Computed values

[AM05] AlTh in Cmcm, orthorhombic, +1.2% uniaxial strain parallel to [100]: volume = 26.0 Å^3/atom
[GGA-PBEsol] Sc2ZnSiO6 in P21/c, +0.75% shear strain between [100] and [010]: strain energy Es = 0.137 meV/atom, τ = 0.628 GPa
[PET-OMAD-S (machine-learned potential)] PbAlCu6 in Pmm2, orthorhombic (remark: without LO-TO splitting): highest-frequency Γ mode without LO–TO splitting = 301 cm-1
[GGA-PBEsol] beta-trilithium arsenate, +2.4% uniaxial strain parallel to [001]: electron effective mass = 0.60 mₑ